Simulation summary

a Ge dangling bond (backed by two Ge and one O) near the interface of Al2O3 on Ge(001), 0.3 Å into the Ge from interface 2, the lower (001) face of Ge against Al2O3, total charge 0, reaction: Ge• + HF → Ge-F + H | r²SCAN+rVV10 (remark: one path at one site in one model; the released atom ends up bonded, not free; the start was held apart, and is no minimum; not checked against measurements) | formation energy of the initial state from the neutral dangling bond and gas-phase HF: -0.19 eV